According to PET-MAD-S 1.6 (machine-learned potential), orthorhombic ordered Ga0.2Al0.8N (space group Imm2, No. 44) has a bulk modulus of 194 GPa.